When unstrained BaZrO3 (cubic perovskite, Pm-3m) is measured, the static permittivity is 43.
Q: What does DFT (LDA) give for cubic barium zirconate (uniaxial strain ∥ [111]: +2.4%, transverse dimensions constant)?
A: The ε_s is 66.9.

Task: estimate the DFT-PBEsol result for CaH12O6Br2 (P321) (+1% uniaxial strain along [0001]).
Answer: ε_s 7.8